ZnPS₃ (space group C2/m), sheet, 3 ML
functional: BLYP+D3
electron affinity: 3.50 eV

gamma-GaSe (space group R3m), sheet, 1 layer
functional: LDA
electron affinity: 4.21 eV
measured: GaSe (phase not stated): electron affinity = 3.35 eV

In₂GaSe₃, sheet
functional: LDA
electron affinity: 4.23 eV

ZrSnN₂Cl₂ (space group C2/m), sheet, 2 ML
functional: GGA-PBE
electron affinity: 5.67 eV